[SevenNet-l3i5 (machine-learned potential)] ordered Mg₂.₅Zn₀.₅Al (Amm2): shear modulus (VRH average) = 8.71 GPa, VRH-averaged elastic modulus E = 24.53 GPa, max. Γ phonon freq. (computed cell) = 246.1 1/cm, ΔE_mix vs. Amm2 Mg₅Al₃ and Amm2 Mg₅Zn₃ = -0.687 meV atom⁻¹, Poisson's ratio (Hill) = 0.409, isotropic aggregate VP = 4.741 km/s